Computed values

Within rev-vdW-DF2, Zr substituting for one N atom 2.1 Å below the (100) surface of TiN (Zr relaxes off the site) (remark: metastable, as a structure with a displaced host atom lies over 1 eV lower) is found to have a Zr z-coordinate relative to the top atoms of the clean slab (positive towards vacuum) of -2.73 angstrom, a Zr off-centering distance of 1.10 angstrom, a distance from the zirconium atom to its nearest nitrogen neighbor of 2.11 angstrom, a distance from the zirconium atom to its nearest titanium neighbor of 2.22 angstrom, a Bader charge on Zr of 0.63 e and a maximum host-atom displacement Δr_max of 1.02 angstrom. Ni/Si-terminated NiSi(010) with one Si atom 3.3 Å below the surface replaced by Zr (axes b < a < c) was studied in rev-vdW-DF2 (remark: metastable, as a structure with a displaced host atom lies lower), where its Zr z-coordinate relative to the top atoms of the clean slab (positive towards vacuum) equals -3.05 angstrom, its Zr off-centering distance equals 0.47 angstrom, its distance from the zirconium atom to its nearest nickel neighbor equals 2.51 angstrom, its distance from the zirconium atom to its nearest silicon neighbor equals 2.76 angstrom, its Bader charge on Zr equals 1.47 e and its maximum host-atom displacement Δr_max equals 0.78 angstrom. Within rev-vdW-DF2, Zr in place of one Si atom in the top plane of the Mo/Si-terminated tetragonal MoSi2(110) surface is found to have a Zr z-coordinate relative to the top atoms of the clean slab (positive towards vacuum) of 0.71 angstrom, a Zr off-centering distance of 0.71 angstrom, a distance from the zirconium atom to its nearest silicon neighbor of 2.67 angstrom, a distance from the zirconium atom to its nearest molybdenum neighbor of 2.80 angstrom, a Bader charge on Zr of 1.15 e and a maximum host-atom displacement Δr_max of 0.10 angstrom.